DFT results

crystal & symmetry & case & functional & remark & result \\
\hline
Mg$_{3}$Hg$_{2}$ZnTe$_{6}$ & P3m1 & As$_{\mathrm{Te}}$ center (next to 4 Hg), 1 in 18 & DFT-r2SCAN & doubtful: the moment doesn't fit the electron count, so bands are partly filled on this k-mesh & net spin moment of the cell 0.556 μB; largest spin moment on one atom 0.062 μB \\
weberite (Na$_{2}$MgAlF$_{7}$) & - & O$_{\mathrm{F}}$ center (next to 1 Al), 1 in 28 & r2SCAN+D3(BJ)-ATM & - & net spin moment of the cell 1 μB; largest spin moment on one atom 0.815 μB \\
CsPS3 & Immm & Sb substituting for S (5-fold site), 1 in 18 & r2SCAN+rVV10 & - & net spin moment of the cell 1 μB; largest spin moment on one atom 0.290 μB \\
Ba3W2O9 & R-3c & Ga substituting for W, 1 in 4 & AM05 & - & net spin moment of the cell 3 μB; largest spin moment on one atom 0.602 μB \\
Ba$_{2}$CN$_{2}$Br$_{2}$ & C2/m & V$_{\mathrm{Ba}}^{0}$ center, 28-atom cell & r2SCAN+rVV10 & - & net spin moment of the cell 2 μB; largest spin moment on one atom 0.238 μB \\
In$_{8}$N$_{3}$As$_{5}$ & Pmm2 & V$_{\mathrm{In}}^{0}$ center (site 2 of 5), 32-atom cell & DFT-r2SCAN & doubtful: the moment doesn't fit the electron count, so bands are partly filled on this k-mesh & net spin moment of the cell 2.22 μB; largest spin moment on one atom 0.776 μB \\
hcp Co & P63/mmc & Hf substituting for Co, 1 in 36 & TM & doubtful & net spin moment of the cell 55 μB \\
KYRuH$_{6}$ & F$\bar{4}$3m & Sr$_{\mathrm{K}}$ center, 1 in 8 & DFT (LDA) & doubtful & net spin moment of the cell 0.018 μB; largest spin moment on one atom 0.001 μB \\
ScAlO$_{3}$ perovskite & - & Ba$_{\mathrm{Sc}}$ center, 1 in 8 & DFT-PBEsol & - & net spin moment of the cell 1 μB; largest spin moment on one atom 0.176 μB \\
Sc$_{3}$InAl$_{3}$N$_{7}$ & Cm & V$_{\mathrm{Al}}^{0}$ center (site 3 of 3), 42-atom cell & OFR2 & doubtful: the moment doesn't fit the electron count, so bands are partly filled on this k-mesh & net spin moment of the cell 2.085 μB; largest spin moment on one atom 0.251 μB \\
LaHI$_{2}$ & - & V$_{\mathrm{H}}^{0}$ center in a sheet, 64-atom cell & DFT-PBEsol & - & net spin moment of the cell 1 μB; largest spin moment on one atom 0.070 μB \\
MgBi$_{2}$O$_{6}$ & P4$_{2}$/mnm & Zn$_{\mathrm{Bi}}$ center, 1 in 8 & PBEsol+U & doubtful: the moment doesn't fit the electron count, so bands are partly filled on this k-mesh & net spin moment of the cell 2.782 μB; largest spin moment on one atom 0.412 μB \\
ordered Cs$_{0.5}$Rb$_{0.5}$S & Imm2 & V$_{\mathrm{Cs}}^{0}$ center, 32-atom cell & DFT-r2SCAN & - & net spin moment of the cell 0.964 μB; largest spin moment on one atom 0.080 μB \\
Sc$_{3}$CoZn$_{2}$ & P4/mmm & Sc$_{\mathrm{Co}}^{0}$ center, 24-atom cell & DFT-HSE06 & doubtful & net spin moment of the cell 0.499 μB \\
Ga$_{3}$AlNP$_{3}$ & P3m1 & Zn$_{\mathrm{Ga}}$ center (next to 1 N), 1 in 12 & DFT-PBEsol & doubtful & net spin moment of the cell 0.086 μB; largest spin moment on one atom 0.008 μB \\
ordered CsCl$_{0.75}$Br$_{0.25}$ & Cmmm & S$_{\mathrm{Cl}}$ center (site 2 of 2), 1 in 12 & DFT-r2SCAN & - & net spin moment of the cell 1 μB; largest spin moment on one atom 0.903 μB \\
ZrMo$_{3}$S$_{5}$Te$_{3}$ & P3m1 & Se$_{\mathrm{S}}$ center (site 4 of 5), 1 in 20 & HSEsol & doubtful: the run may have ended in a false, metastable or unconverged electronic or spin state & net spin moment of the cell 1.844 μB; largest spin moment on one atom 0.212 μB \\
Zn$_{2}$VO$_{4}$ & Imma & In$_{\mathrm{Zn}}$ center (6-fold site), 1 in 8 & DFT-r2SCAN & - & net spin moment of the cell 5 μB; largest spin moment on one atom 1.067 μB \\
ordered Ga$_{0.875}$Al$_{0.125}$P$_{0.75}$As$_{0.25}$ & Cmm2 & V$_{\mathrm{P}}^{0}$ center (site 3 of 3), 32-atom cell & DFT-HSE06 & doubtful & net spin moment of the cell 0.000 μB; largest spin moment on one atom 0.000 μB \\
Cs$_{2}$Fe$_{2}$TeI$_{7}$ & P1 & middle pair & DFT-PBEsol & not the ground state & net spin moment of the cell 17.99 μB; largest spin moment on one atom 3.541 μB; interaction energy of the pair (negative for attraction) -0.615 eV \\
Ga$_{2}$Te$_{5}$ & I4/m & Mo$_{\mathrm{Ga}}$ center, 1 in 8 & DFT-r2SCAN & - & net spin moment of the cell 0.996 μB; largest spin moment on one atom 0.839 μB \\
La2CrGa6 & Fm-3m & neutral Ga-on-Cr antisite, 36-atom cell & DFT-PBEsol & not the ground state; doubtful & net spin moment of the cell 4.957 μB \\
Ba3CaGe2O8 & P-3m1 & H substituting for O (2-fold site), 1 in 16 & DFT-r2SCAN & - & net spin moment of the cell 1 μB; largest spin moment on one atom 0.237 μB \\
Nb$_{3}$TeCl$_{7}$ & - & V$_{\mathrm{Cl}}^{0}$ center (site 2 of 3) in a sheet, 33-atom cell & DFT-HSE06 & - & net spin moment of the cell 1 μB \\
Gd$_{3}$TaO$_{7}$ & C222$_{1}$ & F$_{\mathrm{O}}$ center (site 3 of 5), 1 in 28 & PBE0 & doubtful: the run may have ended in a false, metastable or unconverged electronic or spin state & net spin moment of the cell 83 μB \\
ScIn$_{4}$GaN$_{6}$ & Cm & V$_{\mathrm{In}}^{0}$ center (site 1 of 4), 36-atom cell & r2SCAN+D3(BJ) & - & net spin moment of the cell 3 μB; largest spin moment on one atom 0.699 μB \\
zinc-blende CdS & F$\bar{4}$3m & Pt$_{\mathrm{Cd}}$ center, 1 in 16 & PBEsol+SOC & doubtful: the moment doesn't fit the electron count, so bands are partly filled on this k-mesh & net spin moment of the cell 1.872 μB; largest spin moment on one atom 0.821 μB; largest orbital moment on one atom, in size 0.535 μB \\
ordered Al$_{2}$Zr$_{0.5}$Ti$_{0.5}$O$_{5}$ & Amm2 & V$_{\mathrm{Al}}^{0}$ center (site 1 of 2), 48-atom cell & DFT (LDA) & - & net spin moment of the cell 3 μB; largest spin moment on one atom 0.681 μB \\
Al2NP & Pmn21 & neutral N vacancy, 32-atom cell & DFT-PBEsol & doubtful: the moment doesn't fit the electron count, so bands are partly filled on this k-mesh & net spin moment of the cell 0.630 μB; largest spin moment on one atom 0.039 μB \\
Cd$_{2}$SnO$_{4}$ & Pbam & Ag$_{\mathrm{Cd}}$ center, 1 in 8 & MS0 & - & net spin moment of the cell 1 μB; largest spin moment on one atom 0.432 μB \\
CdHg2SeTe2 & I-4m2 & Sb substituting for Te, 1 in 10 & N12 & doubtful & net spin moment of the cell 0.378 μB; largest spin moment on one atom 0.037 μB \\
cubic Hf3N4 & I-43d & Li substituting for Hf, 1 in 12 & DFT-r2SCAN & doubtful: the moment doesn't fit the electron count, so bands are partly filled on this k-mesh & net spin moment of the cell 1.141 μB; largest spin moment on one atom 0.152 μB \\